Simulation summary

Cl on O's site in amorphous In-Ga oxide (In:Ga = 1:2), at an O site originally bonded to Ga at 1.86 Å, Ga at 1.87 Å, Ga at 2.06 Å
functional: HSE06
remark: a learned potential made the glass; not checked against measurements; one site in one model; includes a lasting rearrangement of the glass
O-vacancy filling reaction energy vs. ½Cl2 (q_empty = 0, q_filled = +1, EF at CBM, favorable below zero): -2.34 eV
O-vacancy filling reaction energy vs. ½Cl2 (q_empty = +2, q_filled = +1, EF at CBM, favorable below zero): -2.03 eV